First-principles data

[MS2] tetragonal CuGaNb₄ in I422 (remark: doubtful: it includes the strain energy of another functional's geometry): formation energy from the elements = -0.14 eV per atom
[PBEsol] triclinic GaGeKS₃Se in P1: formation energy from the elements = -0.70 eV per atom
[HSE06] tetragonal CaHfSb in P4/nmm (remark: doubtful: it includes the strain energy of another functional's geometry): formation energy from the elements = -0.76 eV per atom
[BEEF-vdW] cubic CdCs₂I₆Sn in Fm3̄m: formation energy from the elements = -1.17 eV per atom
[PBEsol] tetragonal Ag₂PbTe₄Zn in I4̄2m: formation energy from the elements = -0.10 eV per atom
[OFR2] trigonal CN₂Ta₂Zr in P3m1: formation energy from the elements = -1.19 eV per atom
[MS2] tetragonal MgSe₄Tl₂ in P4̄2m (remark: doubtful: it includes the strain energy of another functional's geometry): formation energy from the elements = -0.50 eV per atom
[r²SCAN] tetragonal AsLu₂O₂SbZn₂ in P4mm: formation energy from the elements = -1.87 eV per atom
[PBEsol] trigonal Cl₆NaSrTl in P312: formation energy from the elements = -1.56 eV per atom
[r²SCAN] NaSr2AsO in P4/mmm: formation energy from the elements = -1.81 eV per atom
[LDA] rhombohedral Cl₆Cu₂Zr in R3̄: formation energy from the elements = -1.44 eV per atom
[PET-OMat-S (machine-learned potential)] tetragonal HfMoPdTi in P4mm: formation energy from the elements = -0.43 eV per atom
[MACE-MPA-0 (machine-learned potential)] ZrTiAl6 in P4/mmm: formation energy from the elements = -0.43 eV per atom
[LDA] cubic Ag₄CaCd in F4̄3m: formation energy from the elements = -0.22 eV per atom
[rMS-RPBEl] orthorhombic Mg₂O₅W in Cmcm: formation energy from the elements = -2.28 eV per atom
[rSCAN] trigonal BaInSb in P3m1: formation energy from the elements = -0.83 eV per atom
[PET-MAD-S 1.6 (machine-learned potential)] triclinic Cu₂GeSSe₂TeZn in P1: formation energy from the elements = -0.41 eV per atom
[rev-vdW-DF2] cubic Y₃Zr in Pm3̄m: formation energy from the elements = 0.10 eV per atom
[rev-vdW-DF2] Ca2AgSn in P4/mmm (remark: doubtful: it includes the strain energy of another functional's geometry): formation energy from the elements = -0.54 eV per atom
[HSE06] orthorhombic AgNa₂RbS₂ in Pnnm: formation energy from the elements = -0.94 eV per atom
[vdW-DF] VP2 in C2/m (remark: doubtful: it includes the strain energy of another functional's geometry): formation energy from the elements = -0.48 eV per atom
[MS0] stannite Ag₂CdS₄Sn: formation energy from the elements = -0.35 eV per atom [measured: Ag2CdS4Sn (phase not stated): formation enthalpy -383.3 kJ/mol (298 K)]
[SG4] LaGaAl in C2/m: formation energy from the elements = -0.59 eV per atom
[r²SCAN] Rb2TiCl4Br2 in I4/mmm: formation energy from the elements = -2.02 eV per atom
[rev-vdW-DF2] GaAl2As2Sb in Cm: formation energy from the elements = -0.32 eV per atom
[SCAN+rVV10] tetragonal Al₅TaTi₂ in I4/mmm (remark: doubtful: it includes the strain energy of another functional's geometry): formation energy from the elements = -0.36 eV per atom
[PBEsol] tetragonal AuCu₅In₂ in I4/mmm: formation energy from the elements = 0.00 eV per atom
[r²SCAN] In2Al4P3Sb3 in P3m1: formation energy from the elements = -0.35 eV per atom
[rev-vdW-DF2] monoclinic Pb₂Se₄SnZn in P2/m (remark: doubtful: it includes the strain energy of another functional's geometry): formation energy from the elements = -0.46 eV per atom
[PBEsol+SOC] monoclinic K₂PbS₃SeTh in Pm (remark: doubtful: it includes the strain energy of another functional's geometry): formation energy from the elements = -1.35 eV per atom
[optB88-vdW] tetragonal Al₂BaGa₂PbSe₈ in P422: formation energy from the elements = -1.00 eV per atom
[PET-OMat-S (machine-learned potential)] trigonal Al₄As₃B₂Sb₃ in P3m1: formation energy from the elements = 0.16 eV per atom